ZnBe2Se3 (zinc beryllium selenide) (space group Cc, No. 9), (010) slab by r²SCAN+rVV10 => surface energy γ 0.64 J m-2